First-principles data

LDA predicts that a 2D form of VNbS4 (+1% uniaxial strain along the shortest lattice vector) (remark: doubtful) has a work function of 6.15 eV.

PBEsol gives a 2D form of Ga2Se2Te (using the Sb2Se2Te cell parameters) (remark: doubtful) a work function of 5.46 eV.